Computed values

| Compound | Symmetry | Case | Method | Remark | Result |
|---|---|---|---|---|---|
| amorphous mixed oxide of indium, gallium and zinc in the atomic proportions 1:2:1 | - | In atom (with a share of the trapped electrons; neighbours O at 2.08, 2.17, 2.29 and 2.38 Å; nearest metal Ga at 2.71 Å; 4.93 Å from the defect) at interstitial H (charge -1; as a hydroxyl; nearest metals Ga at 2.4 Å, Ga at 2.5 Å, In at 3.1 Å, Ga at 3.3 Å and Ga at 3.3 Å) | LAK ΔSCF on r2SCAN geometries | not checked against measurements; a learned potential made the glass; metals trap two of the electrons, and in HSE06 such forms are almost never as stable as charge +1; includes a lasting rearrangement of the glass; without the cell's charged background, about 0.2 eV higher per unit of positive charge | In 3d core-level binding energy shift relative to the In average in the defect-free film -0.29 eV |
| amorphous In-Ga-Zn oxide (In:Ga:Zn = 2:1:1) | - | In atom (with a share of the trapped electrons; neighbours O at 2.19, 2.20 and 2.26 Å; nearest metal Zn at 2.61 Å; 2.71 Å from the defect) at interstitial H (charge -1; as a hydroxyl; nearest metals Ga at 2.4 Å, In at 2.5 Å, Ga at 2.7 Å, Zn at 2.7 Å and In at 2.7 Å) | HSE06 ΔSCF on r2SCAN geometries | not checked against measurements; a learned potential made the glass; metals trap two of the electrons, and in HSE06 such forms are almost never as stable as charge +1; includes a lasting rearrangement of the glass; without the cell's charged background, about 0.2 eV higher per unit of positive charge | In 3d core-level binding energy shift relative to the In average in the defect-free film -0.22 eV |
| amorphous mixed oxide of indium, gallium and zinc in the atomic proportions 4:1:1 | - | In atom (with a share of the trapped electrons; neighbours O at 2.08, 2.10, 2.12 and 2.22 Å; nearest metal In at 2.99 Å; 1.99 Å from the defect) at an O vacancy with one H 2.5 Å away (charge -1; as H on metal; the missing O was bonded to 4 In; the metals nearest to the vacant site are In at 1.9 Å, In at 2.0 Å, In at 2.0 Å, In at 2.4 Å and In at 3.7 Å) | r2SCAN ΔSCF | not checked against measurements; a learned potential made the glass; the structure isn't a minimum in HSE06; it may ionize in a larger cell; metals trap two of the electrons, and in HSE06 such forms are almost never as stable as charge +1; includes a lasting rearrangement of the glass; without the cell's charged background, about 0.2 eV higher per unit of positive charge | In 3d core-level binding energy shift relative to the In average in the defect-free film -0.45 eV |
| monoclinic HfO2 | P21/c | In on Hf's site next to Si on Hf's site, charge -1, atom: In with 7 O at 2.08 to 2.39 Å, part of the defect | HSE06 ΔSCF on r2SCAN geometries | such values missed their lab check, which had only other elements | In 3d core-level binding energy shift relative to substitutional In on the Hf site in charge state -1 0.40 eV |
| amorphous In2O3 | - | In atom (neighbours O at 2.10, 2.11 and 2.19 Å; H at 1.87 and 1.91 Å; nearest metal In at 3.16 Å; 1.87 Å from the defect) at an O vacancy holding two H (charge 0; as two H on metals; the missing O was bonded to 4 In; nearest metals In at 2.1 Å, In at 2.2 Å, In at 2.4 Å, In at 2.9 Å and In at 3.9 Å) | LAK ΔSCF on r2SCAN geometries | not checked against measurements; a learned potential made the glass | In 3d core-level binding energy shift relative to the In average in the defect-free film 0.20 eV |
| amorphous In-Zn oxide (In:Zn = 2:1) | - | In atom (neighbours O at 2.12, 2.13, 2.14 and 2.14 Å; H at 1.87 Å; nearest metal In at 3.13 Å; 1.87 Å from the defect) at interstitial H (charge -1; as H on metal; nearest metals In at 1.9 Å, In at 2.0 Å, Zn at 2.5 Å, Zn at 2.8 Å and In at 3.0 Å) | LAK ΔSCF on r2SCAN geometries | not checked against measurements; a learned potential made the glass; usually not the lowest form at this charge; without the cell's charged background, about 0.2 eV higher per unit of positive charge | In 3d core-level binding energy shift relative to the In average in the defect-free film -0.08 eV |
| amorphous mixed oxide of indium, gallium and zinc in the atomic proportions 3:2:1 | - | In atom (neighbours O at 2.09, 2.12, 2.21, 2.33 and 2.45 Å; H at 1.85 Å; nearest metal Zn at 3.10 Å; 1.85 Å from the defect) at interstitial H (charge -1; as H on metal; nearest metals In at 1.9 Å, In at 1.9 Å, Zn at 2.3 Å, In at 2.7 Å and Ga at 3.3 Å) | LAK ΔSCF on r2SCAN geometries | not checked against measurements; a learned potential made the glass; usually not the lowest form at this charge; without the cell's charged background, about 0.2 eV higher per unit of positive charge | In 3d core-level binding energy shift relative to the In average in the defect-free film 0.33 eV |
| amorphous In-Ga oxide (In:Ga = 3:1) | - | In atom (neighbours O at 2.07, 2.12, 2.25, 2.25 and 2.35 Å; nearest metal Ga at 3.24 Å; 3.9 Å from the defect) at an O vacancy (charge +2; the missing O was bonded to 2 In and 1 Ga; nearest metals Ga at 2.0 Å, In at 2.5 Å, In at 3.0 Å, In at 3.2 Å and Ga at 3.4 Å) | HSE06 ΔSCF on r2SCAN geometries | not checked against measurements; a learned potential made the glass; includes a lasting rearrangement of the glass; without the cell's charged background, about 0.2 eV higher per unit of positive charge | In 3d core-level binding energy shift relative to the In average in the defect-free film 0.50 eV |
| amorphous mixed oxide of indium, gallium and zinc in the atomic proportions 5:1:3 | - | In atom (neighbours O at 2.12, 2.18, 2.21, 2.25 and 2.26 Å; H at 1.95 Å; nearest metal In at 3.10 Å; 1.95 Å from the defect) at an O vacancy holding one H (charge +1; as H on metal; the missing O was bonded to 4 In; nearest metals In at 2.0 Å, In at 2.0 Å, In at 2.3 Å, In at 3.6 Å and In at 3.6 Å) | LAK ΔSCF on r2SCAN geometries | not checked against measurements; a learned potential made the glass; without the cell's charged background, about 0.2 eV higher per unit of positive charge | In 3d core-level binding energy shift relative to the In average in the defect-free film 0.24 eV |
| amorphous In-Zn oxide (In:Zn = 1:2) | - | In atom (with a share of the trapped electrons; neighbours O at 2.11, 2.21, 2.29 and 2.35 Å; nearest metal Zn at 2.64 Å; 1.54 Å from the defect) at an O vacancy (charge 0; the missing O was bonded to 2 In and 2 Zn; nearest metals In at 1.5 Å, Zn at 1.9 Å, Zn at 2.4 Å, In at 2.5 Å and Zn at 2.9 Å) | LAK ΔSCF on r2SCAN geometries | not checked against measurements; a learned potential made the glass; includes a lasting rearrangement of the glass | In 3d core-level binding energy shift relative to the In average in the defect-free film -0.31 eV |
| amorphous InGaZnO4 (cooled at 3 K/ps) | - | In atom (neighbours O at 2.04, 2.08, 2.10 and 2.12 Å; nearest metal Zn at 3.16 Å; 3.95 Å from the defect) at an O vacancy (charge +2; the missing O was bonded to 3 Ga; nearest metals Ga at 1.6 Å, Ga at 2.1 Å, Ga at 2.7 Å, Ga at 2.7 Å and In at 3.2 Å) | r2SCAN ΔSCF | not checked against measurements; a learned potential made the glass; includes a lasting rearrangement of the glass; without the cell's charged background, about 0.2 eV higher per unit of positive charge | In 3d core-level binding energy shift relative to the In average in the defect-free film 0.30 eV |
| amorphous mixed oxide of indium, gallium and zinc in the atomic proportions 3:1:2 | - | In atom (with a share of the trapped electrons; neighbours O at 2.14, 2.14, 2.23, 2.56 and 2.62 Å; nearest metal In at 3.05 Å; 1.74 Å from the defect) at an O vacancy with one H 2.0 Å away (charge -1; as H on metal; the missing O was bonded to 3 In; the metals nearest to the vacant site are In at 1.7 Å, In at 1.7 Å, In at 2.2 Å, Ga at 3.6 Å and Ga at 3.6 Å) | HSE06 ΔSCF on r2SCAN geometries | not checked against measurements; a learned potential made the glass; metals trap two of the electrons, and in HSE06 such forms are almost never as stable as charge +1; without the cell's charged background, about 0.2 eV higher per unit of positive charge | In 3d core-level binding energy shift relative to the In average in the defect-free film -0.53 eV |
| amorphous In-Ga-O with In:Ga = 1:5 | - | In atom (with a share of the trapped electrons; neighbours O at 2.17, 2.21, 2.24, 2.32 and 2.33 Å; nearest metal Ga at 2.66 Å; 1.94 Å from the defect) at an O vacancy holding one H (charge -1; as H on metal; the missing O was bonded to 1 In and 2 Ga; nearest metals Ga at 1.7 Å, In at 1.9 Å, Ga at 2.1 Å, Ga at 3.1 Å and Ga at 3.6 Å) | HSE06 ΔSCF on r2SCAN geometries | not checked against measurements; a learned potential made the glass; metals trap two of the electrons, and in HSE06 such forms are almost never as stable as charge +1; without the cell's charged background, about 0.2 eV higher per unit of positive charge | In 3d core-level binding energy shift relative to the In average in the defect-free film -0.42 eV |
| amorphous HfO2 on amorphous In2O3 | - | In atom (bonded to 5 O at 2.08 to 2.21 Å and 1 N at 2.27 Å; bonded to the added N; 3.4 Å into the amorphous In2O3 from the interface) at an O vacancy with added N (charge +5; 1.6 Å into the amorphous In2O3 from the interface) in a stack | HSE06 ΔSCF | atoms' shifts narrowly missed their lab check; one small model of the interface; includes a wider rearrangement of the stack; atoms move off their sites | ΔBE (In 3d, same atom, with defect minus without) 0.90 eV |
| amorphous mixed oxide of indium, gallium and zinc in the atomic proportions 2:3:1 | - | nearest metal to an H on metal at interstitial H (charge -1) | HSE06 ΔSCF on r2SCAN geometries | not checked against measurements; a learned potential made the glass; without the cell's charged background, about 0.2 eV higher per unit of positive charge; some sites aren't minima in HSE06; some sites include a lasting rearrangement of the glass; most sites probably have a lower form | average In 3d binding energy shift for 11 sites occupied by In, with respect to the In average in the defect-free film -0.08 eV; In 3d binding energy minus its mean value in the defect-free film (minimum over 11 In sites) -0.56 eV; ΔBE(In 3d) relative to the In mean in the defect-free film (max of 11 In sites) 0.62 eV; In 3d core-level binding energy shift relative to the In average in the defect-free film, averaged over the 5 sites bonded to 4 O and 1 H 0.00 eV; In 3d core-level binding energy shift relative to the In average in the defect-free film, averaged over the 6 sites bonded to 5 O and 1 H -0.16 eV |
| amorphous mixed oxide of indium, gallium and zinc in the atomic proportions 2:1:3 | - | metal with a share of the trapped electrons at an O vacancy (charge 0) | HSE06 ΔSCF on r2SCAN geometries | not checked against measurements; a learned potential made the glass; some sites may ionize in a larger cell; some sites include a lasting rearrangement of the glass | ΔEB(In 3d) relative to the In average in the defect-free film (mean of the 5 sites coordinated to 5 O) -0.64 eV; average Zn 2p binding energy shift for 7 sites occupied by Zn, with respect to the Zn average in the defect-free film 0.09 eV; Zn 2p binding energy minus its mean value in the defect-free film (minimum over 7 Zn sites) -0.15 eV; ΔBE(Zn 2p) relative to the Zn mean in the defect-free film (max of 7 Zn sites) 0.60 eV; Zn 2p XPS BE shift variability between sites where the probed atom is Zn (1 SD, n = 7) 0.24 eV |
| amorphous In-Ga-Zn oxide (In:Ga:Zn = 3:1:1) | - | In atom (neighbours O at 2.04, 2.08, 2.15, 2.32 and 2.37 Å; nearest metal Zn at 3.09 Å; 2.16 Å from the defect) at an O vacancy (charge +2; the missing O was bonded to 4 In; nearest metals In at 2.2 Å, In at 2.4 Å, In at 2.5 Å, In at 2.8 Å and Zn at 3.3 Å) | r2SCAN ΔSCF | not checked against measurements; a learned potential made the glass; includes a lasting rearrangement of the glass; without the cell's charged background, about 0.2 eV higher per unit of positive charge | In 3d core-level binding energy shift relative to the In average in the defect-free film 0.32 eV |
| amorphous In-Ga-O with In:Ga = 1:1 | - | In atom (neighbours O at 2.07, 2.08, 2.08, 2.17 and 2.17 Å; nearest metal Ga at 3.08 Å), undefected host, quenched structure no. 6 | r2SCAN ΔSCF | not checked against measurements; a learned potential made the glass | In 3d core-level binding energy shift relative to the In average in the defect-free film 0.10 eV |
| amorphous In-Zn-O with In:Zn = 5:1 | - | In atom (with a share of the trapped electrons; neighbours O at 2.13, 2.13, 2.23 and 2.33 Å; nearest metal In at 2.85 Å; 3.5 Å from the defect) at interstitial H (charge -1; as a hydroxyl; nearest metals Zn at 2.5 Å, In at 2.6 Å, In at 2.9 Å, In at 2.9 Å and In at 3.0 Å) | r2SCAN ΔSCF | not checked against measurements; a learned potential made the glass; it may ionize in a larger cell; metals trap two of the electrons, and in HSE06 such forms are almost never as stable as charge +1; without the cell's charged background, about 0.2 eV higher per unit of positive charge | In 3d core-level binding energy shift relative to the In average in the defect-free film -0.29 eV |
| wurtzite gallium nitride | - | Sc atom occupying a Ga lattice site next to an In atom occupying a Ga lattice site (Sc_Ga–In_Ga), charge 0, atom: In with 4 N at 2.10 to 2.11 Å, part of the defect | HSE06 ΔSCF on r2SCAN geometries | such values missed their lab check, which had only other elements | In 3d core-level binding energy shift relative to substitutional In on the Ga site in charge state 0 0.01 eV |
| amorphous mixed oxide of indium, gallium and zinc in the atomic proportions 10:1:1 | - | In atom (with a share of the trapped electrons; neighbours O at 2.06, 2.15, 2.30 and 2.40 Å; H at 1.75 Å; nearest metal Ga at 3.24 Å; 1.75 Å from the defect) at an O vacancy with one H 2.7 Å away (charge -1; as H on metal; the missing O was bonded to 3 In; the metals nearest to the vacant site are Ga at 1.6 Å, In at 2.1 Å, In at 2.1 Å, In at 2.2 Å and In at 3.9 Å) | r2SCAN ΔSCF | not checked against measurements; a learned potential made the glass; it may ionize in a larger cell; metals trap two of the electrons, and in HSE06 such forms are almost never as stable as charge +1; without the cell's charged background, about 0.2 eV higher per unit of positive charge | In 3d core-level binding energy shift relative to the In average in the defect-free film -0.03 eV |
| a-Al2O3/a-In3GaZn2O8 stack | - | In atom (bonded to 4 O at 1.99 to 2.23 Å; 2.6 Å from the defect's centre; 7.2 Å into the amorphous In3GaZn2O8 from the other interface) at an O vacancy (charge +2; 5.2 Å into the amorphous In3GaZn2O8 from the interface) in a stack | r2SCAN ΔSCF on HSE06 geometries | atoms' shifts narrowly missed their lab check; one small model of the interface; includes a wider rearrangement of the stack | In 3d binding energy shift relative to the average inside the defect-free amorphous In3GaZn2O8 0.88 eV |
| amorphous mixed oxide of indium, gallium and zinc in the atomic proportions 1:3:2 | - | In atom (with a share of the trapped electrons; neighbours O at 2.09, 2.11 and 2.25 Å; nearest metal Zn at 2.56 Å; 2.18 Å from the defect) at an O vacancy holding one H (charge -1; as H on metal; the missing O was bonded to 2 In, 1 Ga and 1 Zn; nearest metals Ga at 2.1 Å, In at 2.2 Å, Zn at 2.2 Å, In at 2.4 Å and Zn at 3.2 Å) | LAK ΔSCF on r2SCAN geometries | not checked against measurements; a learned potential made the glass; it may ionize in a larger cell; metals trap two of the electrons, and in HSE06 such forms are almost never as stable as charge +1; without the cell's charged background, about 0.2 eV higher per unit of positive charge | In 3d core-level binding energy shift relative to the In average in the defect-free film -0.91 eV |
| amorphous In-Zn-O with In:Zn = 1:3 | - | In atom (neighbours O at 2.06, 2.08, 2.10, 2.18 and 2.30 Å; nearest metal Zn at 3.04 Å), undefected host, quenched structure no. 5 | LAK ΔSCF on r2SCAN geometries | not checked against measurements; a learned potential made the glass | In 3d core-level binding energy shift relative to the In average in the defect-free film -0.01 eV |